At the PBE+D4 level, Sr2NF (R-3m) shows an average volume per atom of 19.1 Å³ per atom. According to PET-MAD-S 1.6 (machine-learned potential), Mg2MoN2I (P-6m2) (remark: doubtful: it relaxed to a cell whose proportions differ from the given one's by over 8%) has a formation energy of -0.37 eV per atom. Measurements on WC (P-6m2) find a Poisson's ratio of 0.22 (298 K), a longitudinal speed of sound of 6.89 km/s (ultrasonic), a transverse speed of sound of 3980 m/s, or 3.98 km/s and a Debye temperature of 453 K. At the PBEsol level, WC (Fm-3m) shows a Poisson's ratio from the Hill-averaged bulk and shear moduli of 0.302, a longitudinal wave velocity of the polycrystalline aggregate of 6.310 km/s, a polycrystalline shear wave velocity of 3.361 km/s and a θD^el of 514.2 K. According to r²SCAN, ordered Sn0.125Ge0.875 (I-42m) (remark: doubtful: it includes the strain energy of another functional's geometry) has a formation energy of 0.03 eV per atom. At the MACE-MPA-0 (machine-learned potential) level, TiV2NbO8 (Cmmm) (-1.2% biaxial strain in the (100) plane) shows an energy relative to the unstrained structure of 4.416 meV atom⁻¹ and an average in-plane normal stress (+ tensile, − compressive) of -5.442 GPa. At the PBE level, ordered Ta0.5Nb0.5VO5 (Pm) shows a hole effective mass mh* harmonically averaged over directions of 2.646 m_e. According to PBE, TiMoN2 (P-3m1) (on the lattice of HfMoN2) has a computed band-gap energy of 0.00 eV. At the PBEsol level, Mg3Pd3As4 (P-43m) shows an a of 5.930 Å, a theoretical density of 5.510 g/cc, a ⟨dNN⟩ of 2.545 Å, a shortest Mg nearest-neighbour distance of 2.768 Å and a maximum first-shell bond length around magnesium of 2.965 Å.